At the RPBE level, a Si dangling bond back-bonded to three Si atoms near the Al2O3/Si(001) interface (0.5 Å into the Si from interface 2, the lower (001) face of Si against Al2O3, total charge 0, reaction: Si-F + H2O → Si-OH + HF) (remark: one path at one site in one model; not checked against measurements) shows an E(initial) w.r.t. isolated passivated site (q = 0) + gas-phase H2O of 0.50 eV, a transition-state energy relative to the isolated neutral passivated site and gas-phase H2O of 1.60 eV and an E_FS relative to isolated neutral passivated site + H2O(g) of 0.76 eV.
According to DFT-r2SCAN, an O3≡Si• dangling bond near the SiO2/Si0.75Ge0.25(110) interface, with the Si0.75Ge0.25 pseudomorphically strained to Si (4.3 Å into the amorphous SiO2 from interface 2, total charge 0, reaction: Si-F + H2O → Si-OH + HF) (remark: one path at one site in one model; not checked against measurements) has an E(initial) w.r.t. isolated passivated site (q = 0) + gas-phase H2O of 0.15 eV, a transition-state energy relative to the isolated neutral passivated site and gas-phase H2O of 1.44 eV and an E_FS relative to isolated neutral passivated site + H2O(g) of 0.69 eV.